r2SCAN + SOC predicts that holes in CaTa4O11 (P6322) has a Seebeck coefficient at 300 K (doping 1e+18 per cm³) of 562 μV/K, a Seebeck coefficient at 300 K (doping 1e+19 per cm³) of 367 μV/K, a Seebeck coefficient at 300 K (doping 1e+20 per cm³) of 197 μV/K and a Seebeck coefficient at 300 K (doping 1e+21 per cm³) of 104 μV/K.